Calculated properties

Crystal & Space group & Method & Result \\
\hline
Sr$_{3}$GeS$_{4}$ & Pmm2, no. 25 & r2SCAN+rVV10 & 4s orbital population per Ge atom (occupied states) 1.9; centre of gravity of the occupied Ge 4s states with respect to the top of the valence band -6.30 eV; 4p orbital population per Ge atom (occupied states) 1.9; 3p orbital population per S atom (occupied states) 5.2; centre of gravity of the occupied S 3p states with respect to the top of the valence band -1.83 eV \\
CaAu$_{2}$Sb & Fm$\bar{3}$m, no. 225 & r2SCAN meta-GGA & 5d orbital population per Au atom (occupied states) 9.8; occupied Au 5d band center relative to the Fermi level -4.59 eV; 5s orbital population per Sb atom (occupied states) 1.9; occupied Sb 5s band center relative to the Fermi level -9.56 eV; 5p orbital population per Sb atom (occupied states) 3.9; occupied Sb 5p band center relative to the Fermi level -3.59 eV \\
Li$_{2}$In$_{2}$GeSe$_{6}$ & Cc, no. 9 & r2SCAN+rVV10 & 4p orbital population per Se atom (occupied states) 4.6; centre of gravity of the occupied Se 4p states with respect to the top of the valence band -1.85 eV \\
Y2AuGa3 & Cm & r2SCAN meta-GGA & 4p orbital population per Ga atom (occupied states) 2.4; occupied Ga 4p band center relative to the Fermi level -3.02 eV \\
ScTaSn & P4/nmm, no. 129 & r2SCAN meta-GGA & 3d orbital population per Sc atom (occupied states) 1.8; occupied Sc 3d band center relative to the Fermi level -1.73 eV; 5d orbital population per Ta atom (occupied states) 4.1; occupied Ta 5d band center relative to the Fermi level -2.03 eV; 5s orbital population per Sn atom (occupied states) 1.4; occupied Sn 5s band center relative to the Fermi level -8.12 eV \\
C22H40N14S4 & P-1 & r2SCAN+rVV10 & 3p orbital population per S atom (occupied states) 4.5; centre of gravity of the occupied S 3p states with respect to the top of the valence band -1.11 eV \\
Ba4Sr2Y3Sb3O18 & P1 & r2SCAN meta-GGA & 5p orbital population per Sb atom (occupied states) 1.1; centre of gravity of the occupied Sb 5p states with respect to the top of the valence band -3.95 eV; 2p orbital population per O atom (occupied states) 5.1; centre of gravity of the occupied O 2p states with respect to the top of the valence band -1.61 eV \\
ZnInCl$_{5}$ & C2/c, no. 15 & r2SCAN+rVV10 & 3d orbital population per Zn atom (occupied states) 10; centre of gravity of the occupied Zn 3d states with respect to the top of the valence band -5.03 eV; 5s orbital population per In atom (occupied states) 0.8; centre of gravity of the occupied In 5s states with respect to the top of the valence band -6.39 eV; 5p orbital population per In atom (occupied states) 1.4; 3p orbital population per Cl atom (occupied states) 5.5 \\